Q: What does r2SCAN give for Ta (space group Im-3m, no. 229) (biaxial tension, ε<sub>xx</sub> = ε<sub>yy</sub>, σ<sub>zz</sub> = 0, z ⊥ (100))?
A: The stiffness of the softest long-wavelength acoustic mode at 3.5% biaxial strain is 16.4 GPa.

Task: estimate the r2SCAN result for Ge (space group Fd-3m, no. 227) (under [110] uniaxial compressive stress).
Answer: effective elastic modulus of the slowest sound wave at a compressive strain of 14% 3.1 GPa

Task: estimate the r2SCAN result for Rh (space group Fm-3m, no. 225) (under hydrostatic tension) (remark: run without spin, though a magnetic state lies lower at the highest stress; past the first instability in r2SCAN).
Answer: effective elastic constant of the slowest sound wave at a mean linear strain of 10% 51.0 GPa

Q: What does r2SCAN give for Al (space group Fm-3m) (in shear on (111) along [11-2], other stresses relaxed) (remark: past the first instability in r2SCAN)?
A: The minimum eigenvalue of the acoustic tensor at 17.5% shear strain is 6.7 GPa.